{"compound": "AgAlZn2", "space_group": "Pmm2", "method": "r2SCAN meta-GGA", "formation energy from the elements [eV/atom]": 0.01}
{"compound": "GeLaSb", "space_group": "Cmcm", "method": "r²SCAN+rVV10", "formation energy from the elements [eV/atom]": -0.95}
{"compound": "calcite-type CMgO3", "method": "r2SCAN meta-GGA", "formation energy from the elements [eV/atom]": -2.21, "experiment": "formation enthalpy = -1096 kJ/mol (trigonal)"}
{"compound": "AsGeW", "space_group": "C2/m", "method": "r²SCAN+rVV10", "formation energy from the elements [eV/atom]": -0.03}
{"compound": "L12 Rh3Ta", "space_group": "Pm-3m", "method": "r2SCAN meta-GGA", "formation energy from the elements [eV/atom]": -0.65}
{"compound": "InLa7Nb24O72", "space_group": "Cm", "method": "r2SCAN meta-GGA", "formation energy from the elements [eV/atom]": -3.05}
{"compound": "O5Sr2Zn3", "space_group": "Immm", "method": "HSEsol", "formation energy from the elements [eV/atom]": -2.02}
{"compound": "LiCl", "space_group": "P63mc", "method": "HSE06 hybrid DFT", "formation energy from the elements [eV/atom]": -1.97, "experiment": "LiCl (Fm-3m): formation enthalpy = -408.6 kJ/mol (298 K)"}
{"compound": "Mn3O8Zn2", "space_group": "P4_332", "method": "r²SCAN+U", "formation energy from the elements [eV/atom]": -1.82}
{"compound": "Rb2Te3O7", "space_group": "P-1", "method": "r2SCAN meta-GGA", "formation energy from the elements [eV/atom]": -1.34}
{"compound": "YPd4Al8", "space_group": "I4/mmm", "method": "r²SCAN+rVV10", "formation energy from the elements [eV/atom]": -0.75}
{"compound": "BeSiTa2", "space_group": "P2_1/m", "method": "r2SCAN meta-GGA", "formation energy from the elements [eV/atom]": -0.60}